Relaxed structures from a DFT study of the reaction N-TiCl3* + H → N-TiCl2* + HCl (ligand's removal by a hydrogen atom; following N-H* + TiCl4 → N-TiCl3* + HCl; the grafted Ti is bonded to one N and two NH of the surface) on TiN(111), with a full layer of NH in the places of the next N

They can include metastable forms and reference structures, such as a clean host or a free molecule. Learned potentials proposed many of the starting structures, and made any amorphous part.

A slab (Cl2H11N48O12Ti49), relaxed in r2SCAN+rVV10 with the first 48 atoms held:
122
Lattice="10.3475 0 0 -5.1737 8.9612 0 0 0 27.5" pbc="T T F"
O 1.725 0 6
O 6.898 0 6
O -0.862 1.494 6
O 4.312 1.494 6
O 1.725 2.987 6
O 6.898 2.987 6
O -0.862 4.481 6
O 4.312 4.481 6
O -3.449 5.974 6
O 1.725 5.974 6
O -0.862 7.468 6
O 4.312 7.468 6
Ti 3.449 0 6.95
Ti 8.623 0 6.95
Ti 0.862 1.494 6.95
Ti 6.036 1.494 6.95
Ti -1.725 2.987 6.95
Ti 3.449 2.987 6.95
Ti 0.862 4.481 6.95
Ti 6.036 4.481 6.95
Ti -1.725 5.974 6.95
Ti 3.449 5.974 6.95
Ti -4.312 7.468 6.95
Ti 0.862 7.468 6.95
N 0 0 8.17
N 5.174 0 8.17
N 2.587 1.494 8.17
N 7.761 1.494 8.17
N 0 2.987 8.17
N 5.174 2.987 8.17
N -2.587 4.481 8.17
N 2.587 4.481 8.17
N 0 5.974 8.17
N 5.174 5.974 8.17
N -2.587 7.468 8.17
N 2.587 7.468 8.17
Ti 1.725 0 9.389
Ti 6.898 0 9.389
Ti -0.862 1.494 9.389
Ti 4.312 1.494 9.389
Ti 1.725 2.987 9.389
Ti 6.898 2.987 9.389
Ti -0.862 4.481 9.389
Ti 4.312 4.481 9.389
Ti -3.449 5.974 9.389
Ti 1.725 5.974 9.389
Ti -0.862 7.468 9.389
Ti 4.312 7.468 9.389
N 8.617 0.006 10.616
N 0.859 1.489 10.61
N 6.035 1.495 10.613
N -1.721 2.987 10.613
N 3.447 2.985 10.61
N 0.863 4.481 10.612
N 6.04 4.481 10.61
N -1.719 5.974 10.61
N 3.447 5.977 10.609
N -4.311 7.467 10.612
N 0.861 7.475 10.616
N -1.725 8.958 10.613
Ti 5.17 0.012 11.848
Ti 2.58 1.49 11.839
Ti 7.751 1.502 11.847
Ti 0.009 2.979 11.834
Ti 5.17 2.993 11.826
Ti -2.581 4.484 11.839
Ti 2.591 4.489 11.825
Ti 0.01 5.979 11.837
Ti 5.165 5.975 11.824
Ti -2.585 7.457 11.834
Ti 2.59 7.463 11.838
Ti 5.164 8.955 11.836
N 4.313 1.484 13.046
N 1.724 2.982 13.039
N 6.905 2.981 13.045
N 4.305 4.492 13.04
N -3.446 5.972 13.038
N 6.892 0.01 13.064
N -0.863 1.494 13.061
N -0.845 4.48 13.056
N 1.728 5.985 13.053
N -0.863 7.468 13.061
N 4.3 7.469 13.053
N -3.458 8.945 13.056
Ti 3.436 2.941 14.214
Ti 6.081 4.469 14.213
Ti 8.611 0.016 14.306
Ti 0.858 1.483 14.303
Ti 6.008 1.541 14.327
Ti -1.712 2.997 14.304
Ti 0.871 4.479 14.254
Ti -1.713 5.973 14.303
Ti 3.431 6.006 14.267
Ti 0.857 7.485 14.306
Ti 6.033 7.461 14.253
Ti -1.738 8.954 14.304
N 2.575 1.481 15.339
N -2.571 4.483 15.339
N 5.161 0.006 15.364
N 7.761 1.507 15.364
N 0.026 2.993 15.36
N 5.153 3.021 15.416
N 0.018 5.967 15.356
N -2.605 7.448 15.36
N 2.583 7.474 15.367
N 5.17 8.943 15.356
N 2.691 4.467 15.451
N 5.133 5.877 15.453
H 2.626 1.615 16.349
H 2.081 4.366 16.267
H 7.632 4.507 16.349
H 5.526 6.357 16.267
H 0.032 0.002 16.371
H 5.145 0.065 16.378
H 7.718 1.552 16.378
H 0.004 2.988 16.376
H -0.02 5.946 16.37
H -2.593 7.462 16.376
H 2.594 7.456 16.383
Ti 4.448 4.245 16.574
Cl 3.106 3.204 18.184
Cl 6.027 4.873 18.183

A slab (Cl2H11N48O12Ti49), relaxed in r2SCAN+rVV10 with the first 48 atoms held:
122
Lattice="10.3475 0 0 -5.1737 8.9612 0 0 0 27.5" pbc="T T F"
O 1.725 0 6
O 6.898 0 6
O -0.862 1.494 6
O 4.312 1.494 6
O 1.725 2.987 6
O 6.898 2.987 6
O -0.862 4.481 6
O 4.312 4.481 6
O -3.449 5.974 6
O 1.725 5.974 6
O -0.862 7.468 6
O 4.312 7.468 6
Ti 3.449 0 6.95
Ti 8.623 0 6.95
Ti 0.862 1.494 6.95
Ti 6.036 1.494 6.95
Ti -1.725 2.987 6.95
Ti 3.449 2.987 6.95
Ti 0.862 4.481 6.95
Ti 6.036 4.481 6.95
Ti -1.725 5.974 6.95
Ti 3.449 5.974 6.95
Ti -4.312 7.468 6.95
Ti 0.862 7.468 6.95
N 0 0 8.17
N 5.174 0 8.17
N 2.587 1.494 8.17
N 7.761 1.494 8.17
N 0 2.987 8.17
N 5.174 2.987 8.17
N -2.587 4.481 8.17
N 2.587 4.481 8.17
N 0 5.974 8.17
N 5.174 5.974 8.17
N -2.587 7.468 8.17
N 2.587 7.468 8.17
Ti 1.725 0 9.389
Ti 6.898 0 9.389
Ti -0.862 1.494 9.389
Ti 4.312 1.494 9.389
Ti 1.725 2.987 9.389
Ti 6.898 2.987 9.389
Ti -0.862 4.481 9.389
Ti 4.312 4.481 9.389
Ti -3.449 5.974 9.389
Ti 1.725 5.974 9.389
Ti -0.862 7.468 9.389
Ti 4.312 7.468 9.389
N 8.617 0.005 10.616
N 0.86 1.489 10.609
N 6.035 1.496 10.613
N -1.721 2.987 10.613
N 3.447 2.985 10.61
N 0.863 4.481 10.612
N 6.04 4.481 10.61
N -1.719 5.974 10.61
N 3.447 5.977 10.609
N -4.311 7.467 10.612
N 0.86 7.475 10.617
N -1.725 8.958 10.613
Ti 5.17 0.014 11.847
Ti 2.58 1.491 11.839
Ti 7.751 1.502 11.847
Ti 0.01 2.979 11.835
Ti 5.17 2.992 11.826
Ti -2.58 4.484 11.839
Ti 2.59 4.489 11.826
Ti 0.01 5.979 11.838
Ti 5.165 5.975 11.825
Ti -2.584 7.457 11.833
Ti 2.59 7.462 11.839
Ti 5.165 8.955 11.836
N 4.312 1.485 13.047
N 1.724 2.983 13.041
N 6.906 2.98 13.045
N 4.305 4.492 13.04
N -3.445 5.972 13.037
N 6.891 0.01 13.063
N -0.862 1.494 13.061
N -0.844 4.48 13.056
N 1.728 5.985 13.055
N -0.863 7.469 13.061
N 4.299 7.469 13.053
N -3.458 8.946 13.057
Ti 3.437 2.942 14.214
Ti 6.082 4.469 14.211
Ti 8.611 0.015 14.303
Ti 0.859 1.484 14.306
Ti 6.009 1.541 14.327
Ti -1.711 2.996 14.303
Ti 0.871 4.48 14.255
Ti -1.714 5.973 14.304
Ti 3.431 6.007 14.27
Ti 0.855 7.485 14.305
Ti 6.033 7.46 14.252
Ti -1.738 8.955 14.305
N 2.576 1.481 15.342
N -2.57 4.484 15.337
N 5.162 0.007 15.364
N 7.761 1.507 15.363
N 0.026 2.992 15.362
N 5.155 3.021 15.416
N 0.016 5.968 15.356
N -2.605 7.448 15.36
N 2.583 7.474 15.367
N 5.169 8.941 15.354
N 2.693 4.467 15.455
N 5.135 5.878 15.45
H 2.082 4.365 16.269
H 7.635 4.506 16.347
H 5.53 6.356 16.265
H 5.144 0.065 16.378
H 7.719 1.55 16.377
H 2.627 1.62 16.352
H 0.001 2.986 16.378
H -0.03 5.949 16.371
H -2.595 7.466 16.376
H 2.584 7.455 16.383
H -5.157 8.948 16.369
Ti 4.453 4.247 16.574
Cl 3.131 3.201 18.193
Cl 6.042 4.877 18.175
